Calculated properties

With r2SCAN0, we obtain for a substitutional Pd impurity at the Ti site (Pd_{Ti}) in rutile (TiO2) (doped with 12.5% palladium) a calculated largest gap near EF of 3.109 eV and a calculated highest occupied to lowest unoccupied eigenvalue gap of 3.109 eV. Experimentally, undoped TiO2 (rutile, P42/mnm) has a band gap of 3.0 eV (direct).
With HSE06@PBE, we obtain for Zr2Sn2S7Se (Cm) a calculated largest gap near EF of 0.941 eV and a calculated highest occupied to lowest unoccupied eigenvalue gap of 0.941 eV.